| Crystal | Symmetry | Theory | Total magnetic moment per atom [Bohr magnetons per atom] |
|---|---|---|---|
| C30H26Cu3N4O10 | P-1 | r2SCAN+rVV10 | 0.01 |